{"formula": "trigonal Cu₂ZnSnO₄", "sg": "P3̄m1", "case": "+2.25% biaxial strain in the (0001) plane, other dimensions held", "xc": "DFT (PBEsol)", "spin polarisation near the Fermi level [%]": -45.34, "largest spin moment on one atom [μB]": 0.174, "energy relative to the unstrained cell [meV/atom]": 7.652, "mean in-plane stress, positive in tension [GPa]": 4.239}
{"formula": "cubic Co₃NiSi₈", "sg": "Pm3̄m", "case": "+1.6% uniaxial strain along [001]", "xc": "DFT (PBE)", "density of states within about 0.4 eV of the Fermi level [states/eV per atom]": 0.305, "energy relative to the unstrained cell [meV/atom]": 0.903, "uniaxial stress, positive in tension [GPa]": 1.544}